{"compound": "Zn7SSe6", "space_group": "Imm2", "system": "neutral Zn vacancy (site 3 of 4), 28-atom cell", "method": "DFT (LDA)", "remark": "doubtful", "net magnetic moment of the simulation cell (spin only) [μB]": 0.197, "highest spin moment of any atom [μB]": 0.090}
{"compound": "rhombohedral KNa2YCl6", "space_group": "R3, no. 146", "system": "neutral missing Cl atom (site 1 of 2), supercell of 30 atoms", "method": "AM05", "net magnetic moment of the simulation cell (spin only) [μB]": 1, "highest spin moment of any atom [μB]": 0.469}
{"compound": "rhombohedral NiCdF6", "space_group": "R-3, no. 148", "system": "neutral interstitial Ni, supercell of 32 atoms", "method": "EV93", "net magnetic moment of the simulation cell (spin only) [μB]": 4, "highest spin moment of any atom [μB]": 1.625}
{"compound": "cubic Ba2ZrFeO6", "space_group": "Fm-3m, no. 225", "system": "substitutional La on the Ba site, 1 in every 6 substituted", "method": "DFT-HSE06", "remark": "doubtful: the run may have ended in a false, metastable or unconverged electronic or spin state", "net magnetic moment of the simulation cell (spin only) [μB]": 5, "highest spin moment of any atom [μB]": 1.869}